## c-BP, fluorine dopant on a phosphorus site
HSE results
minimum F–B interatomic distance in charge state +1: 1.45 angstrom
off-center displacement of F (charge state +1): 0.54 angstrom
minimum F–B interatomic distance in charge state 0: 1.44 angstrom
off-center displacement of F (charge state 0): 0.59 angstrom
minimum F–B interatomic distance in charge state -1: 1.42 angstrom
off-center displacement of F (charge state -1): 0.61 angstrom